Ag2CdGeTeSe3 in Cm, Pd on Ag's site | the study of a defect (r²SCAN+rVV10, along one configuration coordinate) | RT width of the acceptor PL band: 0.18 eV
RbLiCuAlSnS5 in P2221, Ni on Cu's site | the study of a defect (r²SCAN, along one configuration coordinate) | RT width of the acceptor PL band: 0.31 eV | Huang-Rhys factor of the defect: 7.9
Cu2ZnSiSe4 in Pmn21, Ni on Cu's site | the study of a defect (r²SCAN, along one configuration coordinate) | RT width of the acceptor PL band: 0.18 eV
wurtzite MgTe in P63mc, Sb on Te's site | the study of a defect (r²SCAN+rVV10, along one configuration coordinate) | RT width of the acceptor PL band: 0.35 eV | Huang-Rhys factor of the defect: 14.6
ordered Hg0.5Zn0.5Br2 in I-4, tetragonal, Se(Br) | the study of a defect (r²SCAN+rVV10, along one configuration coordinate) | RT width of the acceptor PL band: 0.35 eV | Huang-Rhys factor of the defect: 16.4
Li2CuI3 in Cmc21, Te on I's site | the study of a defect (r²SCAN, along one configuration coordinate) | RT width of the acceptor PL band: 0.30 eV | Huang-Rhys factor of the defect: 8.4
Bi2MgS4 in Fd-3m, cubic, Pb(Bi) | DFT (r2SCAN) | RT width of the acceptor PL band: 0.35 eV
ilmenite-type CdTiO3, N(O) | the study of a defect (r²SCAN+rVV10, along one configuration coordinate) | RT width of the acceptor PL band: 0.63 eV | Huang-Rhys factor of the defect: 16.8
CsScSe2 in C2/c, monoclinic, As(Se) | the study of a defect (r²SCAN, along one configuration coordinate) | RT width of the acceptor PL band: 0.40 eV | Huang-Rhys factor of the defect: 15.6
RaPbS2 in P21/c, monoclinic, Tl(Pb) | the study of a defect (r²SCAN, along one configuration coordinate) | RT width of the acceptor PL band: 0.47 eV | Huang-Rhys factor of the defect: 33.2
Li5Ba6Cu5MgGe4Si2S24 in P1, P on S's site | DFT (r2SCAN) | RT width of the acceptor PL band: 0.26 eV
LiAgAlBS4 in I-4, tetragonal, P(S) | the study of a defect (r²SCAN, along one configuration coordinate) | RT width of the acceptor PL band: 0.35 eV | Huang-Rhys factor of the defect: 6.4
Li4Zn3S5 in P-4m2, tetragonal, P(S) | DFT (r2SCAN) | RT width of the acceptor PL band: 0.30 eV
MgGa2SiN4 in Pmn21, orthorhombic, C(N) | the study of a defect (r²SCAN+rVV10, along one configuration coordinate) | RT width of the acceptor PL band: 0.53 eV | Huang-Rhys factor of the defect: 8.7
LiMg4Cd2AlTe8 in I-4m2, tetragonal, Sb(Te) | the study of a defect (r²SCAN+rVV10, along one configuration coordinate) | RT width of the acceptor PL band: 0.33 eV | Huang-Rhys factor of the defect: 13.8
MgZnBe2Se4 in Pc, monoclinic, Li(Be) | the study of a defect (r²SCAN+rVV10, along one configuration coordinate) | RT width of the acceptor PL band: 0.35 eV | Huang-Rhys factor of the defect: 9.1